We ran DFT-LDA on a two-dimensional structure of Bi2SSe2 (space group R3m) (2-layer stack) (remark: doubtful) and found that its electron affinity χ is 5.93 eV. When the (110) surface of SrAuBi (space group F-43m) (5.0 Å film) is calculated with HSE, the electron affinity χ is 2.56 eV. When the (100) surface of SrO2 (space group Cmcm) (5.2 Å film) is calculated with EV93, the electron affinity χ is 1.60 eV. We ran HSE12 on the (100) facet of Ag3PSe4 (space group Pmn21) (15.7 Å thick layer) and found that its electron affinity χ is 3.95 eV. We ran r²SCAN on the (010) facet of MgCdZnSe3 (space group Imm2) (8.3 Å thick layer) and found that its electron affinity χ is 3.78 eV. We ran r²SCAN on the (100) facet of In3GaAl2N6 (space group C2) (5.0 Å thick layer) and found that its electron affinity χ is 4.19 eV. When the (001) surface of IrNiO4 (space group P2/c) (10.0 Å film) is calculated with HSE (remark: doubtful), the electron affinity χ is 6.14 eV. We ran GGA-PBEsol on the (100) facet of Sr2Ti2Bi2OF2 (space group I4/mmm) (4.1 Å thick layer) and found that its electron affinity χ is 3.26 eV. We ran HISS on the (11-20) facet of HgInPSe (space group R3m) (6.3 Å thick layer) and found that its electron affinity χ is 4.04 eV. When the (100) facet of SrSiAs2O8 (space group C2/m) (3.9 Å thick layer) is calculated with HSEsol, the electron affinity χ is 5.51 eV. When the (100) facet of BaAlSiF (space group P4/nmm) (8.4 Å thick layer) is calculated with r2SCAN+D4+SOC, the electron affinity χ is 3.15 eV. When the (11-20) facet of CsRhSe2 (space group P-3m1) (9.7 Å thick layer) is calculated with HSE, the electron affinity χ is 2.38 eV. We ran HISS+SOC on the (110) facet of CdSiP2 (space group I-42d) (10.0 Å thick layer) and found that its electron affinity χ is 4.15 eV. We ran HSE12s on the (11-20) facet of In3Al2PSb4 (space group R3m) (6.6 Å thick layer) and found that its electron affinity χ is 4.50 eV. When the (100) facet of Ba4SbTe2Br (space group I4/mmm) (3.4 Å thick layer) is calculated with r²SCAN, the electron affinity χ is 1.84 eV. We ran HSE12s on the (100) facet of SrAuP (space group Cmc21) (12.0 Å thick layer) and found that its electron affinity χ is 3.52 eV.